{"formula": "triclinic NH4Li(NH3)4PNH2S3·NH3", "sg": "#2", "xc": "r2SCAN+rVV10", "electron DOS effective mass [m₀]": 0.65, "conduction band effective density of states N_c at 300 K [cm^-3]": 1.3e+19, "energy separation between the two lowest conduction bands [eV]": 0.34, "hole effective mass [m₀]": 8.0, "valence-band density-of-states effective mass [m₀]": 6.5, "valence band effective density of states N_v at 300 K [cm^-3]": 4.2e+20}